## GeSb2Te4(0001) covered by fcc Co(111)
r²SCAN+rVV10 results
shortest distance across: 2.63 Å
interface dipole: 0.941 eV

## t-ZrO2(100) covered by PtAl(100), lattice match 2
r²SCAN+rVV10 results
shortest distance across: 1.83 Å
interface dipole: 1.47 eV

## RbLaS2(10-14) covered by Pt(111), lattice match 4
r²SCAN+rVV10 results
shortest distance across: 2.36 Å
interface dipole: 2.51 eV

## LaLuO3(100) covered by RhSi(110)
r²SCAN+rVV10 results
shortest distance across: 1.66 Å
interface dipole: 2.27 eV